r²SCAN-L predicts that copper germanium telluride (space group Imm2, no. 44) (-1% biaxial strain in the (010) plane) has a D(E) averaged from about 0.2 eV below to about 0.2 eV above EF of 0.158 states/eV per atom.
DFT-PBEsol predicts that YTiS (space group P4/nmm, no. 129) has a D(E) averaged from about 0.2 eV below to about 0.2 eV above EF of 0.851 states/eV per atom, a degree of spin polarisation around EF of -44.19 %, a Voigt–Reuss–Hill shear modulus of 50.79 GPa, an E_Hill of 129.8 GPa, an elastic stiffness c11 of 152.1 GPa and an elastic stiffness c12 of 117.3 GPa.
LDA+SOC predicts that FePt (space group P4/nmm) has a D(E) averaged from about 0.2 eV below to about 0.2 eV above EF of 0.999 states/eV per atom, a highest spin magnetic moment among all atomic sites of 2.617 μB and a maximum magnitude of the site-projected orbital moment of 0.069 μB. Measurements on FePt (CuAuI type, P4/mmm) find an ordered moment of 2.8 μB (for Fe, 300 K, atomically ordered).
optB86b-vdW gives Y3PdNiCuAl3 (space group P-6, no. 174) a D(E) averaged from about 0.2 eV below to about 0.2 eV above EF of 0.772 states/eV per atom.
DFT-HSE06 gives FePtP (space group P4/nmm, no. 129) a D(E) averaged from about 0.2 eV below to about 0.2 eV above EF of 0.414 states/eV per atom, a Voigt–Reuss–Hill shear modulus of 70.22 GPa, an E_Hill of 190.2 GPa, an elastic stiffness c11 of 296.8 GPa, an elastic stiffness c12 of 184.1 GPa and an elastic stiffness c13 of 146.6 GPa.
SOGGA predicts that L21-TiNi2Al has a D(E) averaged from about 0.2 eV below to about 0.2 eV above EF of 0.850 states/eV per atom and an average Fermi velocity of 3.054 10⁵ m/s.
DFT (LDA) predicts that PdAuZn (space group Cm, no. 8) (-0.75% biaxial strain in the (001) plane) has a D(E) averaged from about 0.2 eV below to about 0.2 eV above EF of 0.208 states/eV per atom, an E(ε) − E(0) of 1.244 meV atom⁻¹ and an average in-plane normal stress (+ tensile, − compressive) of -1.842 GPa.
HISS gives Zr2AgAuZn2 (space group P-6m2, no. 187) a D(E) averaged from about 0.2 eV below to about 0.2 eV above EF of 0.532 states/eV per atom.
DFT-r2SCAN predicts that LuNi2Si2 (space group I4/mmm, no. 139) (-1% uniaxial strain along [100]) has a D(E) averaged from about 0.2 eV below to about 0.2 eV above EF of 0.588 states/eV per atom, an E(ε) − E(0) of 0.906 meV atom⁻¹ and a tension-positive uniaxial stress of -1.977 GPa.
DFT (LDA) predicts that TaW4 (space group I4/mmm) has a D(E) averaged from about 0.2 eV below to about 0.2 eV above EF of 0.327 states/eV per atom.
vdW-DF3-opt1 gives vanadium diboride (space group R-3m, no. 166) (+1.6% uniaxial strain along [0001]) a D(E) averaged from about 0.2 eV below to about 0.2 eV above EF of 0.203 states/eV per atom.
DFT-PBEsol gives YZrIn (space group P63/mmc, no. 194) (on the lattice of ScZrIn) a D(E) averaged from about 0.2 eV below to about 0.2 eV above EF of 1.293 states/eV per atom, an orientationally averaged unscreened plasma frequency of 3.819 eV, a ħω_p,ab of 2.935 eV, a c-axis Drude plasma frequency of 5.151 eV, a (ρλ)_avg over directions of 10.93 10⁻¹⁶ Ω m² and a (ρλ)_ab of 17.09 10⁻¹⁶ Ω m².
DFT-r2SCAN predicts that V5Mo2 (space group R-3m) (remark: doubtful) has a D(E) averaged from about 0.2 eV below to about 0.2 eV above EF of 1.192 states/eV per atom.
DFT-PBEsol predicts that HfIr2Si2 (space group I4/mmm, no. 139) (on the lattice of HfNi2Si2) has a D(E) averaged from about 0.2 eV below to about 0.2 eV above EF of 0.281 states/eV per atom.
DFT-r2SCAN gives MgSc2Pd3 (space group P4/mmm, no. 123) (at 10 GPa) (remark: doubtful) a D(E) averaged from about 0.2 eV below to about 0.2 eV above EF of 0.440 states/eV per atom.
r²SCAN+D3(BJ) predicts that RhAu (space group I41/amd) has a D(E) averaged from about 0.2 eV below to about 0.2 eV above EF of 0.712 states/eV per atom, an average Fermi velocity of 4.411 10⁵ m/s, a degree of spin polarisation around EF of -51.46 % and a highest spin magnetic moment among all atomic sites of 1.032 μB.
WC gives Ga2Al2AsBi3 (space group P3m1, no. 156) (on the lattice of Ga2Al2AsSb3) a D(E) averaged from about 0.2 eV below to about 0.2 eV above EF of 0.072 states/eV per atom.
SCAN predicts that RhCu2Ga (space group P4/mmm) has a D(E) averaged from about 0.2 eV below to about 0.2 eV above EF of 0.214 states/eV per atom and an average Fermi velocity of 7.023 10⁵ m/s.
OFR2 predicts that Zr3CuAl3Si2 (space group P-62m, no. 189) (remark: doubtful: the average over energy may be far from the value at the Fermi level itself, and can even change the other way) has a D(E) averaged from about 0.2 eV below to about 0.2 eV above EF of 0.355 states/eV per atom.
vdW-DF3-opt2 gives BaPt2Zn2 (space group I4/mmm, no. 139) a D(E) averaged from about 0.2 eV below to about 0.2 eV above EF of 0.366 states/eV per atom.
DFT-PBEsol gives PtRhAl2 (space group I-4m2) a D(E) averaged from about 0.2 eV below to about 0.2 eV above EF of 0.417 states/eV per atom, an average Fermi velocity of 5.665 10⁵ m/s, a Voigt–Reuss–Hill shear modulus of 34.35 GPa, an E_Hill of 97.41 GPa, an elastic stiffness c11 of 244.5 GPa and an elastic stiffness c12 of 235.5 GPa.
LAK predicts that gray tin (elemental tin) has a D(E) averaged from about 0.2 eV below to about 0.2 eV above EF of 0.035 states/eV per atom.
vdW-DF3-opt2 gives HfTi2N2 (space group Immm, no. 71) (at 2.5 GPa) a D(E) averaged from about 0.2 eV below to about 0.2 eV above EF of 0.402 states/eV per atom.
r²SCAN+SOC predicts that Ca3PdAl3Ge2 (space group P-62m, no. 189) (remark: doubtful) has a D(E) averaged from about 0.2 eV below to about 0.2 eV above EF of 0.392 states/eV per atom.